Within ωB97X-D3(BJ), gaseous 4-ClC6H4NH2 (name: 4-chloroaniline) is found to have a q_Hirshfeld(NH2 group) of 0.05 e, a lowest Hirshfeld charge q(C) among C atoms with no bonded H neighbors of -0.02 e, a maximum partial charge (Hirshfeld) on one C with no bonded H neighbors of 0.04 e, a lowest net Hirshfeld charge on any CH fragment of -0.01 e, a maximum Hirshfeld group charge q_max(CH) of 0.01 e and a Hirshfeld charge on Cl of -0.06 e.